Computed values

[PBEsol on r2SCAN geometries] RuSi (Pm-3m), slip by 1/2[1-11] on (110) (remark: not checked against measurements): γ-surface energy at the full slip vector, atoms relaxed only perpendicular to the slip plane = 1527 mJ/m²
[RPBE on r2SCAN geometries] Pt3Ti (Pm-3m), slip by 1/6[11-2] on (111), between atomic planes 2.26 Å apart (remark: not checked against measurements): γ-surface energy at the full slip vector, atoms relaxed only perpendicular to the slip plane = 532 mJ/m²